| formula | symmetry | case | functional | magnetization M [μB per atom] | experiment |
|---|---|---|---|---|---|
| spinel CuCr₂S₄ | - | external pressure of 5 GPa | DFT-r2SCAN | 0.73 | CuCr2S4 (spinel, Fd-3m) at ambient pressure: saturation moment per atom 0.654 μB (4 K) |
| SnNiPF | P4/mmm, No. 123 | external pressure of 12 GPa | DFT-PBE | 0.17 | - |
| sodium vanadium iron oxide NaV₄Fe₃O₁₂ | R3̄, No. 148 | - | DFT-r2SCAN | 0.76 | - |
| Co-Ag compound CoAg | P6̄m2, No. 187 | under uniaxial strain of -3.6% in the [11̄00] direction | r²SCAN+rVV10 | 0.92 | - |
| cobalt magnesium germanide Co₄MgGe | P6̄m2, No. 187 | external pressure of 5 GPa | DFT (LDA) | 0.52 | - |
| cesium cobalt zinc chloride Cs₆CoZnCl₁₀ | I4̄2m, No. 121 | uniaxial [110] strain of -2.4%, laterally clamped | revPBE | 0.17 | - |
| strontium vanadium oxide SrVO₃ | Pm3̄m, No. 221 | fixed SrMoO₃ cell | DFT-PBE | 0.09 | - |
| Ni4ZnO5 | Immm | - | DFT-PBE | 0.73 | - |
| tetragonal perovskite SrRuO₃ | I4/mcm, No. 140 | - | DFT-HSE06 | 0.40 | SrRuO3 (orthorhombic): saturation moment per atom 0.28 μB (low temperature) |
| chromium vanadium sulfide CrVS₄ | P6̄m2, No. 187 | - | PBE+D3(BJ) | 0.11 | - |
| Heusler Co₂FeIn | - | - | DFT-PBE | 1.28 | - |
| Mg-Gd-Pb compound Mg₉GdPb₄ | I4/mcm, No. 140 | - | PBE+U | 0.56 | - |
| Co2FeAl | Fm-3m | +0.5% uniaxial strain along [001] | DFT-PBE | 1.25 | unstrained Co2FeAl (L2_1, Fm-3m): saturation moment per atom 1.32 μB (4 K) |
| yttrium manganese titanium oxide Y₂MnTiO₆ | P4/mmm, No. 123 | - | DFT-PBE | 0.27 | - |
| Mn3Sb4O6F6 | I-43m | - | PBE+U | 0.26 | - |
| V3MoO6 | R3 | - | SCAN | 0.61 | - |